Ag₂Ni₂SbO₆ [C2/m] by r2SCAN+U -> 5p-projected electron count per Sb site in the occupied bands 1.0, antimony 5p band centre (filled states only, Fermi level at zero) -5.44 eV, 2p-projected electron count per O site in the occupied bands 5.1, oxygen 2p band centre (filled states only, Fermi level at zero) -3.58 eV
1212-type TlBa₂PrCu₂O₇ by r2SCAN+U -> electric field gradient Vzz at Cu -7.53 ×10²¹ V/m², (Vxx − Vyy)/Vzz at the Cu site 0.00, Cu quadrupolar coupling magnitude 40.0 MHz, highest zero-field quadrupole resonance frequency of the Cu nuclei 20.0 MHz
Ba₅Bi₃O [I4/mcm] by HSE06 hybrid DFT -> calculated lowest direct bandgap 0.44 eV
SrScInBr6 [P-31c] by r2SCAN+rVV10 -> Sc quadrupolar coupling magnitude 0.920 MHz, highest zero-field quadrupole resonance frequency of the Sc nuclei 0.197 MHz, electric field gradient Vzz at In 0.58 ×10²¹ V/m², (Vxx − Vyy)/Vzz at the In site 0.00, In quadrupolar coupling magnitude 10.8 MHz, highest zero-field quadrupole resonance frequency of the In nuclei 1.80 MHz
Pd₆In₂As [P-62m] by r2SCAN meta-GGA -> 11 component of the elastic stiffness tensor in Voigt notation 196 GPa, 12 component of the elastic stiffness tensor in Voigt notation 135 GPa, 13 component of the elastic stiffness tensor in Voigt notation 131 GPa, 33 component of the elastic stiffness tensor in Voigt notation 138 GPa, 44 component of the elastic stiffness tensor in Voigt notation 58.8 GPa
MnTiF₆ [R-3] by r2SCAN+U -> basal-plane hole effective mass 9.0 mₑ
C₅H₉CdClN₂S₃ [P-1] by r2SCAN+rVV10 -> hole effective mass at 9 degrees from the direction perpendicular to the bc plane 3.6 mₑ, mh* (11° from c*) 8.2 mₑ, effective hole mass along a direction 4 degrees from the crystallographic b axis 16 mₑ
InGa [Pmmn] by r2SCAN meta-GGA -> Drude plasma frequency 10.16 eV, root mean square (RMS) electron velocity on the Fermi surface 14.7 ×10⁵ m/s, ρλ 7.30 ×10⁻¹⁶ Ω m², minimum plasma frequency 9.09 eV, maximum plasma energy ħω_p 11.51 eV, resistivity × MFP along the best axis 5.90 ×10⁻¹⁶ Ω m²